Task: estimate the PBEsol result for a (101) superlattice of rutile TiO2 and SnO2 (1 and 1 cation planes in turn, stress-free, space group Pc, the ideal rutile cell's axes) (remark: not checked against measurements; undoped rutile TiO2 comes out much too soft).
Answer: average polar displacement of Ti along a 0.130 Å, average b-axis polar displacement of titanium atoms 0.000 Å and average polar shift of Ti in the c direction 0.061 Å

Task: estimate the PBEsol result for oxygen-deficient Lu-doped rutile TiO2 (2 Ti-site Lu and 1 O vacancy in 16 f.u.) (lowest arrangement found, stress-free, space group P1, the ideal rutile cell's axes a ≤ b) (remark: not checked against measurements; the rutile cell can't hold a distortion that may lower it; undoped rutile TiO2 comes out much too soft; includes local shifts around the defects).
Answer: average polar displacement of Ti along a 0.049 Å, average b-axis polar displacement of titanium atoms 0.049 Å and average polar shift of Ti in the c direction 0.022 Å

Q: What does r2SCAN+rVV10 give for perovskite (SrTiO3)_4 containing 1 substitutional Zr at Ti positions ((110) film at -2% biaxial strain, space group P1, pseudocubic axes a ≤ b) (remark: not checked against measurements; for one orientation of the dopants; omits the quantum motion that keeps real SrTiO3 non-polar; includes local shifts around the defects)?
A: The average polar displacement of Ti along a is 0.060 Å, the average b-axis polar displacement of titanium atoms is 0.057 Å and the average polar shift of Ti in the c direction is 0.013 Å.

Q: What does PBEsol give for (Sc, W) co-doped anatase TiO2 (2 Sc_Ti + 1 W_Ti in 8 f.u.) (lowest arrangement found, stress-free, space group P1, the ideal anatase cell's axes a ≤ b) (remark: not checked against measurements; functionals disagree on whether it's polar; includes local shifts around the defects)?
A: The average polar displacement of Ti along a is 0.010 Å, the average b-axis polar displacement of titanium atoms is 0.026 Å and the average polar shift of Ti in the c direction is 0.018 Å.

Task: estimate the PBEsol result for rutile TiO2 with 1 Zn for Ti and 2 interstitial H in 8 formula units (lowest arrangement found, stress-free, space group Cm, the ideal rutile cell's axes a ≤ b) (remark: not checked against measurements; undoped rutile TiO2 comes out much too soft; includes local shifts around the defects).
Answer: average polar displacement of Ti along a 0.092 Å, average b-axis polar displacement of titanium atoms 0.040 Å, average polar shift of Ti in the c direction 0.000 Å and polarization estimated from nominal ionic charges 14.5 μC/cm2

Q: What does PBEsol give for (Sc, Ta) co-doped SrTiO3 perovskite (1 Sc and 1 Ta on Ti sites per 8 f.u.) (lowest arrangement found, stress-free, space group P1, pseudocubic axes a ≤ b ≤ c) (remark: not checked against measurements; functionals give different space groups; omits the quantum motion that keeps real SrTiO3 non-polar; includes local shifts around the defects)?
A: The average polar displacement of Ti along a is 0.028 Å, the average b-axis polar displacement of titanium atoms is 0.033 Å and the average polar shift of Ti in the c direction is 0.097 Å.

Q: What does PBEsol give for rutile TiO2 with 1 Ti replaced by Be and 2 interstitial hydrogen in a supercell of 8 formula units (lowest arrangement found, stress-free, space group P1, the ideal rutile cell's axes a ≤ b) (remark: not checked against measurements; the rutile cell is partly reconstructed; undoped rutile TiO2 comes out much too soft; includes local shifts around the defects)?
A: The average polar displacement of Ti along a is 0.008 Å, the average b-axis polar displacement of titanium atoms is 0.045 Å and the average polar shift of Ti in the c direction is 0.063 Å.

Task: estimate the LDA result for anatase TiO2 with 1 Ba for Ti and 1 O vacancy in 12 formula units (lowest arrangement found, stress-free, space group P1, the ideal anatase cell's axes a ≤ b) (remark: not checked against measurements; the anatase cell is partly reconstructed; includes local shifts around the defects).
Answer: average polar displacement of Ti along a 0.057 Å, average b-axis polar displacement of titanium atoms 0.002 Å and average polar shift of Ti in the c direction 0.041 Å